Relaxed structures from a DFT study of interstitial Li at the As core of the 30° Shockley partial in GaAs (F-43m)

They can include metastable forms and reference structures, such as a clean host or a free molecule. Learned potentials proposed many of the starting structures, and made any amorphous part.

The defect in the dipole's cell (As288Ga288Li, charge -3), relaxed in r2SCAN:
577
Lattice="21.4436 -19.6645 0.9696 20.3312 19.6645 -0.8532 0 0 16.0337" pbc="T T T"
As 12.509 9.419 -0.353
Ga 28.736 10.257 -0.299
As 17.201 6.129 -0.182
As 24.162 6.127 -0.156
Ga 19.52 6.94 -0.153
Ga 26.467 6.952 -0.212
As 19.496 9.394 -0.165
As 26.439 9.401 -0.217
Ga 14.839 10.222 -0.232
Ga 21.813 10.212 -0.161
As 14.858 12.681 -0.205
Ga 24.132 13.49 -0.16
Ga 17.255 3.672 -0.12
Ga 24.224 3.675 -0.102
As 21.817 12.664 -0.126
Ga 17.189 13.489 -0.133
As 24.158 15.937 -0.085
Ga 15.14 0.402 0.033
As 17.244 15.942 -0.047
Ga 19.577 16.773 -0.021
As 12.876 -0.443 0.13
Ga 12.947 -2.894 0.243
Ga 26.859 -2.862 0.236
As 29.297 -6.942 0.409
Ga 10.704 -6.171 0.414
As 10.671 -3.742 0.382
As 31.641 -3.586 0.394
Ga 31.623 -6.07 0.498
As 8.396 -6.977 0.582
Ga 6.138 -2.885 0.71
Ga 33.997 -2.807 0.86
Ga 3.995 0.423 0.933
As 6.232 -0.449 1.028
As 41.188 -0.429 1.106
Ga 38.914 0.41 1.163
As 4.272 2.873 1.236
As 34.157 -0.363 1.276
Ga 6.656 3.652 1.405
As 6.664 6.122 1.436
Ga 34.494 3.753 1.502
As 34.533 6.194 1.528
Ga 9.005 6.92 1.585
Ga 11.334 10.254 1.625
As 11.446 2.825 1.726
As 32.193 2.999 1.669
As 13.703 6.133 1.732
Ga 29.915 7.009 1.661
As 29.9 9.443 1.677
Ga 13.752 3.67 1.815
Ga 27.683 3.684 1.845
As 27.629 6.139 1.783
Ga 16.024 6.946 1.809
Ga 23 6.942 1.848
As 16.009 9.405 1.786
As 22.972 9.393 1.838
Ga 18.333 10.216 1.837
Ga 25.282 10.218 1.797
As 25.276 12.663 1.829
As 30.04 -0.409 1.949
As 18.442 2.855 1.904
As 25.387 2.856 1.907
Ga 20.749 3.67 1.915
As 20.69 6.123 1.859
As 18.345 12.671 1.872
Ga 20.667 13.491 1.888
Ga 23.035 16.783 1.944
As 9.415 -0.46 1.98
As 23.222 -0.425 2.045
Ga 18.588 0.402 2.038
Ga 25.519 0.402 2.006
As 20.712 15.945 1.971
As 16.305 -0.419 2.053
Ga 11.667 0.387 2.095
As 18.734 -16.79 2.212
Ga 21.057 -15.968 2.189
As 14.115 -3.705 2.245
As 21.046 -3.692 2.182
Ga 16.402 -2.872 2.179
Ga 23.356 -2.878 2.189
As 21.118 -13.51 2.261
Ga 16.508 -12.668 2.307
Ga 23.446 -12.7 2.283
As 16.509 -10.219 2.322
As 23.46 -10.24 2.301
Ga 18.819 -9.409 2.287
As 18.794 -6.956 2.261
As 25.775 -6.974 2.316
Ga 14.16 -6.15 2.309
Ga 21.106 -6.145 2.255
As 28.051 -3.683 2.285
Ga 30.37 -2.822 2.319
Ga 11.883 -9.422 2.416
Ga 25.789 -9.437 2.358
As 11.865 -6.987 2.4
Ga 28.096 -6.141 2.385
Ga 9.514 -2.883 2.38
Ga 32.166 0.658 2.369
As 30.459 -10.262 2.501
As 32.794 -6.933 2.539
Ga 7.252 -6.171 2.616
As 7.242 -3.74 2.684
Ga 35.135 -6.149 2.758
As 35.186 -3.691 2.843
Ga 37.543 -2.891 2.937
As 2.831 -0.416 2.935
Ga 0.553 0.409 3.021
As 37.775 -0.437 3.15
Ga 7.436 0.318 3.159
Ga 35.498 0.367 3.245
As 7.796 2.789 3.423
As 35.619 2.856 3.456
Ga 33.383 7.013 3.547
As 10.172 6.063 3.62
Ga 10.173 3.564 3.669
Ga 31.089 3.856 3.683
As 31.057 6.27 3.67
Ga 12.494 6.926 3.709
As 12.499 9.405 3.656
Ga 28.746 10.237 3.705
As 14.952 2.852 3.849
As 28.846 2.865 3.837
As 17.203 6.128 3.827
Ga 26.471 6.955 3.794
As 19.497 9.393 3.843
As 26.441 9.402 3.789
Ga 14.829 10.22 3.778
Ga 21.813 10.212 3.847
As 14.848 12.684 3.806
Ga 24.131 13.49 3.85
As 21.921 2.85 3.93
Ga 17.261 3.671 3.892
Ga 24.221 3.671 3.905
As 24.166 6.125 3.85
Ga 19.52 6.939 3.856
As 21.817 12.663 3.881
Ga 17.182 13.489 3.88
As 24.159 15.937 3.924
Ga 15.117 0.397 4.03
Ga 22.053 0.397 4.037
Ga 28.913 0.383 3.974
As 17.232 15.944 3.972
Ga 19.566 16.774 3.992
As 12.846 -0.43 4.105
As 19.759 -0.42 4.053
As 26.63 -0.424 4.053
As 22.2 -16.792 4.186
Ga 17.585 -15.966 4.233
Ga 24.547 -15.975 4.21
As 17.571 -3.688 4.192
As 24.535 -3.702 4.219
Ga 12.933 -2.884 4.234
Ga 19.872 -2.873 4.172
As 17.649 -13.507 4.295
As 24.603 -13.513 4.293
Ga 19.964 -12.692 4.271
As 19.976 -10.234 4.29
Ga 15.352 -9.402 4.333
Ga 22.294 -9.423 4.3
As 15.326 -6.957 4.311
As 22.274 -6.966 4.27
Ga 24.594 -6.158 4.303
Ga 17.628 -6.139 4.262
Ga 26.849 -2.869 4.253
Ga 26.943 -12.714 4.393
As 13.045 -10.214 4.41
As 26.963 -10.244 4.384
As 29.3 -6.939 4.417
Ga 10.707 -6.162 4.405
As 10.659 -3.731 4.382
As 31.655 -3.584 4.399
Ga 29.293 -9.416 4.478
Ga 31.628 -6.069 4.504
As 8.406 -6.993 4.589
Ga 6.136 -2.877 4.738
Ga 34.034 -2.845 4.853
Ga 32.248 0.655 4.853
Ga 3.976 0.398 4.972
As 6.218 -0.448 5.093
As 41.151 -0.425 5.126
Ga 38.867 0.41 5.199
As 4.246 2.857 5.248
As 34.366 -0.43 5.273
Ga 6.623 3.628 5.397
As 6.657 6.106 5.443
Ga 34.514 3.758 5.477
As 34.541 6.198 5.527
As 32.23 2.979 5.632
Ga 8.996 6.912 5.587
Ga 11.329 10.25 5.632
As 11.422 2.777 5.729
As 13.692 6.117 5.738
Ga 29.912 7.017 5.701
As 29.899 9.448 5.701
As 9.411 -0.576 5.758
Ga 13.725 3.65 5.814
Ga 27.675 3.689 5.823
As 27.625 6.143 5.792
Ga 16.015 6.937 5.814
As 16.004 9.396 5.792
As 22.97 9.389 5.846
Ga 18.329 10.208 5.844
Ga 25.281 10.212 5.805
As 25.274 12.656 5.836
As 30.24 -0.35 5.945
As 18.444 2.853 5.915
As 25.381 2.855 5.915
Ga 20.751 3.667 5.925
As 20.69 6.121 5.867
Ga 23 6.939 5.855
As 18.342 12.662 5.878
Ga 20.664 13.484 5.895
Ga 18.582 0.4 6.04
Ga 25.485 0.401 6.041
As 20.707 15.936 5.976
Ga 23.027 16.771 5.953
As 16.294 -0.419 6.052
As 23.2 -0.43 6.066
Ga 11.595 0.316 6.088
As 18.723 -16.79 6.224
Ga 21.049 -15.968 6.201
As 14.106 -3.699 6.242
As 21.043 -3.694 6.192
Ga 16.395 -2.872 6.185
Ga 23.352 -2.882 6.201
As 21.115 -13.509 6.271
Ga 16.514 -12.665 6.312
Ga 23.443 -12.697 6.296
As 16.511 -10.217 6.33
As 23.461 -10.236 6.312
Ga 18.821 -9.409 6.297
As 18.794 -6.957 6.271
As 25.782 -6.962 6.327
Ga 14.156 -6.145 6.315
Ga 21.104 -6.148 6.265
As 28.075 -3.663 6.29
Ga 30.399 -2.784 6.319
Ga 11.881 -9.414 6.426
Ga 25.79 -9.426 6.372
As 11.86 -6.977 6.404
Ga 28.107 -6.127 6.392
Ga 9.543 -2.875 6.432
As 30.455 -10.268 6.508
As 32.789 -6.935 6.549
Ga 7.25 -6.182 6.617
As 7.262 -3.759 6.687
Ga 35.128 -6.149 6.776
As 35.169 -3.689 6.877
As 2.796 -0.429 6.948
Ga 37.52 -2.879 6.955
Ga 0.537 0.41 7.026
Ga 7.645 0.305 7.125
As 37.691 -0.418 7.196
Ga 35.403 0.448 7.328
As 7.816 2.784 7.409
As 35.601 2.907 7.476
As 10.175 6.067 7.623
Ga 33.381 6.995 7.551
Ga 10.176 3.574 7.66
Ga 31.088 3.734 7.67
As 31.077 6.183 7.669
Ga 12.496 6.927 7.714
As 12.499 9.404 7.662
Ga 28.738 10.248 7.715
As 28.816 2.886 7.835
As 17.199 6.125 7.833
Ga 26.467 6.949 7.804
As 26.439 9.398 7.799
Ga 14.83 10.212 7.785
As 14.852 12.674 7.811
Ga 28.997 0.441 7.909
As 14.941 2.847 7.851
As 21.923 2.848 7.941
Ga 17.253 3.668 7.898
Ga 24.224 3.673 7.914
As 24.162 6.125 7.86
Ga 19.517 6.936 7.864
As 19.493 9.39 7.851
Ga 21.81 10.208 7.855
As 21.812 12.659 7.89
Ga 17.184 13.484 7.883
Ga 24.128 13.482 7.857
As 24.152 15.927 7.932
As 26.698 -0.413 8.03
Ga 15.12 0.395 8.04
As 17.237 15.938 7.968
Ga 19.567 16.769 7.996
As 12.853 -0.455 8.078
As 19.744 -0.422 8.064
Ga 22.037 0.395 8.053
As 22.195 -16.793 8.197
Ga 17.587 -15.96 8.249
Ga 24.54 -15.979 8.224
As 17.566 -3.691 8.199
As 24.543 -3.696 8.227
Ga 19.866 -2.875 8.181
As 17.647 -13.501 8.307
As 24.6 -13.518 8.303
Ga 19.964 -12.69 8.284
As 19.977 -10.232 8.301
Ga 15.346 -9.407 8.341
Ga 22.297 -9.422 8.312
As 15.319 -6.96 8.318
As 22.277 -6.965 8.28
Ga 24.599 -6.155 8.315
Ga 17.623 -6.142 8.27
Ga 12.937 -2.905 8.25
Ga 26.859 -2.862 8.254
Ga 26.942 -12.726 8.402
As 26.962 -10.253 8.393
As 13.04 -10.227 8.415
As 29.296 -6.942 8.426
Ga 10.708 -6.175 8.424
As 10.669 -3.753 8.415
As 31.64 -3.587 8.411
Ga 29.29 -9.419 8.483
Ga 31.623 -6.07 8.515
As 8.402 -6.991 8.596
Ga 6.138 -2.921 8.729
Ga 33.997 -2.807 8.877
As 6.201 -0.466 8.937
Ga 3.951 0.393 8.968
As 41.168 -0.433 9.13
Ga 38.901 0.41 9.183
As 34.158 -0.363 9.294
As 4.25 2.847 9.256
Ga 6.635 3.604 9.391
Ga 34.493 3.754 9.52
As 6.659 6.087 9.451
As 34.531 6.196 9.545
Ga 8.989 6.916 9.582
Ga 11.33 10.248 9.639
As 11.422 2.784 9.732
As 32.193 2.998 9.687
As 13.692 6.117 9.744
Ga 29.915 7.008 9.679
As 29.899 9.442 9.696
As 9.381 -0.545 9.824
Ga 13.733 3.65 9.824
As 27.629 6.139 9.8
Ga 16.016 6.936 9.823
As 16.002 9.396 9.802
Ga 25.279 10.212 9.812
As 25.272 12.655 9.845
As 18.441 2.852 9.92
As 25.387 2.855 9.924
Ga 20.748 3.667 9.931
Ga 27.683 3.684 9.862
As 20.688 6.12 9.875
Ga 22.998 6.938 9.865
As 22.969 9.388 9.855
Ga 18.327 10.208 9.853
As 18.338 12.664 9.888
Ga 20.661 13.483 9.905
As 30.041 -0.409 9.967
Ga 11.639 0.302 10.037
Ga 25.518 0.402 10.023
As 20.7 15.935 9.985
Ga 23.023 16.766 9.962
As 16.289 -0.422 10.064
As 23.221 -0.425 10.062
Ga 18.576 0.399 10.052
As 18.732 -16.791 10.232
Ga 21.055 -15.969 10.215
As 21.044 -3.692 10.199
Ga 16.397 -2.874 10.195
Ga 23.355 -2.878 10.207
As 21.118 -13.511 10.282
Ga 16.507 -12.667 10.325
Ga 23.447 -12.705 10.311
As 16.507 -10.218 10.339
As 23.461 -10.244 10.324
Ga 18.818 -9.408 10.305
As 18.792 -6.956 10.278
As 25.776 -6.98 10.339
Ga 14.156 -6.148 10.327
Ga 21.104 -6.145 10.273
As 14.11 -3.702 10.26
As 28.051 -3.685 10.302
Ga 30.37 -2.823 10.337
Ga 11.882 -9.422 10.433
Ga 25.792 -9.446 10.387
As 11.862 -6.989 10.418
Ga 28.095 -6.144 10.403
Ga 9.529 -2.874 10.432
Ga 32.166 0.658 10.389
As 30.453 -10.266 10.514
As 32.792 -6.937 10.555
Ga 7.249 -6.183 10.623
As 7.255 -3.763 10.696
Ga 35.133 -6.152 10.775
As 35.184 -3.693 10.86
Ga 37.541 -2.893 10.955
As 2.807 -0.439 10.964
Ga 7.349 0.203 11.027
Ga 0.541 0.404 11.041
As 37.772 -0.439 11.173
Ga 35.497 0.366 11.265
As 7.812 2.738 11.419
As 35.618 2.856 11.474
As 10.172 6.109 11.634
Ga 33.382 7.014 11.565
Ga 10.186 3.65 11.656
Ga 31.088 3.856 11.701
As 31.056 6.27 11.688
Ga 12.511 6.933 11.726
As 12.501 9.409 11.672
Ga 28.742 10.238 11.723
As 17.199 6.123 11.841
Ga 26.47 6.955 11.811
As 26.439 9.401 11.806
Ga 14.831 10.22 11.795
As 14.848 12.683 11.823
As 14.947 2.846 11.857
As 21.92 2.849 11.947
As 28.846 2.865 11.854
Ga 17.257 3.668 11.906
Ga 24.221 3.671 11.922
As 24.165 6.124 11.867
Ga 19.517 6.935 11.872
As 19.493 9.388 11.859
Ga 21.809 10.206 11.863
As 21.811 12.655 11.897
Ga 17.182 13.488 11.897
Ga 24.124 13.481 11.865
As 24.15 15.92 11.937
Ga 15.108 0.393 12.047
Ga 28.913 0.383 11.991
Li 9.78 0.875 12.003
As 17.232 15.943 11.99
Ga 19.567 16.771 12.01
As 12.83 -0.433 12.114
As 19.753 -0.42 12.067
As 26.63 -0.424 12.069
Ga 22.049 0.397 12.052
As 22.205 -16.798 12.208
Ga 24.56 -15.996 12.249
As 17.569 -3.687 12.209
As 24.535 -3.702 12.236
Ga 19.869 -2.872 12.189
Ga 17.584 -15.967 12.252
As 17.648 -13.507 12.313
As 24.608 -13.532 12.317
Ga 19.963 -12.692 12.291
As 19.975 -10.234 12.308
Ga 22.293 -9.423 12.318
As 15.322 -6.954 12.328
As 22.273 -6.967 12.288
Ga 24.593 -6.158 12.321
Ga 17.626 -6.138 12.279
Ga 12.934 -2.887 12.258
Ga 26.849 -2.87 12.27
Ga 26.958 -12.762 12.431
As 26.969 -10.277 12.409
As 13.043 -10.213 12.429
Ga 15.349 -9.4 12.351
As 29.299 -6.946 12.434
Ga 10.703 -6.18 12.431
As 10.669 -3.755 12.407
As 31.654 -3.587 12.416
Ga 29.289 -9.425 12.496
Ga 31.627 -6.072 12.521
As 8.397 -6.993 12.608
Ga 6.107 -2.85 12.697
Ga 34.034 -2.846 12.87
Ga 32.248 0.654 12.873
Ga 4.069 0.328 12.954
As 6.321 -0.473 13.102
As 41.155 -0.429 13.152
Ga 38.871 0.408 13.221
As 34.365 -0.431 13.292
As 4.271 2.806 13.272
Ga 6.665 3.508 13.451
Ga 34.513 3.758 13.494
As 6.679 6.027 13.481
As 34.54 6.197 13.544
As 32.23 2.979 13.65
Ga 8.99 6.91 13.623
As 11.414 2.768 13.747
Ga 29.91 7.019 13.72
As 29.897 9.452 13.721
Ga 11.33 10.249 13.65
Ga 13.728 3.641 13.822
Ga 27.674 3.69 13.84
As 13.693 6.113 13.756
As 27.625 6.144 13.81
Ga 16.017 6.934 13.831
As 16.004 9.395 13.809
Ga 25.28 10.213 13.823
As 18.443 2.854 13.93
As 25.381 2.856 13.932
Ga 20.75 3.668 13.941
As 20.689 6.121 13.883
Ga 23 6.939 13.871
As 22.969 9.389 13.863
Ga 18.33 10.207 13.861
As 18.344 12.662 13.895
As 25.272 12.655 13.853
Ga 20.666 13.485 13.912
As 9.39 -0.562 13.976
As 30.239 -0.352 13.962
As 20.713 15.937 13.993
Ga 23.035 16.775 13.967
As 16.291 -0.419 14.069
As 23.198 -0.428 14.08
Ga 18.581 0.401 14.056
Ga 25.484 0.402 14.057
As 18.725 -16.791 14.242
Ga 21.053 -15.972 14.22
As 21.043 -3.693 14.208
Ga 16.398 -2.871 14.205
Ga 23.352 -2.88 14.217
Ga 11.648 0.267 14.17
As 21.116 -13.512 14.289
Ga 16.513 -12.665 14.329
Ga 23.445 -12.701 14.313
As 16.51 -10.217 14.346
As 23.463 -10.239 14.327
Ga 18.82 -9.408 14.313
As 18.793 -6.956 14.287
As 25.783 -6.967 14.341
Ga 14.155 -6.143 14.335
Ga 21.103 -6.146 14.281
As 14.107 -3.695 14.266
As 28.074 -3.665 14.306
Ga 30.398 -2.785 14.335
Ga 11.881 -9.416 14.448
Ga 25.793 -9.433 14.386
As 11.86 -6.98 14.43
Ga 28.107 -6.129 14.408
Ga 9.525 -2.925 14.422
As 30.453 -10.271 14.526
As 32.789 -6.937 14.566
Ga 7.243 -6.165 14.635
As 7.226 -3.742 14.678
Ga 35.129 -6.149 14.794
As 35.17 -3.689 14.894
As 2.842 -0.428 14.95
Ga 37.523 -2.879 14.973
Ga 0.575 0.406 15.036
As 37.694 -0.418 15.216
Ga 35.405 0.447 15.347
As 7.904 2.763 15.535
As 35.602 2.906 15.492
As 10.2 6.102 15.647
Ga 33.382 6.993 15.569
Ga 10.212 3.625 15.697
Ga 31.087 3.734 15.687
As 31.076 6.184 15.685
Ga 12.515 6.948 15.734
Ga 8.24 0.298 15.886
Ga 28.996 0.441 15.925
As 14.943 2.853 15.869
As 28.816 2.886 15.852
As 26.697 -0.413 16.046
As 21.923 2.85 15.957
As 19.746 -0.421 16.079
Ga 22.038 0.396 16.068
As 22.209 -16.795 16.21
Ga 24.558 -15.985 16.229
As 17.569 -3.69 16.216
As 24.543 -3.695 16.241
Ga 19.869 -2.873 16.198
Ga 17.587 -15.961 16.264
As 17.647 -13.502 16.323
As 24.606 -13.521 16.315
Ga 19.963 -12.69 16.298
As 19.977 -10.232 16.316
Ga 22.296 -9.421 16.324
As 15.322 -6.96 16.334
As 22.277 -6.963 16.294
Ga 24.598 -6.153 16.326
Ga 17.625 -6.142 16.287
Ga 26.951 -12.734 16.408
As 26.965 -10.258 16.403
As 13.042 -10.23 16.434
Ga 15.347 -9.408 16.358
Ga 29.291 -9.42 16.503
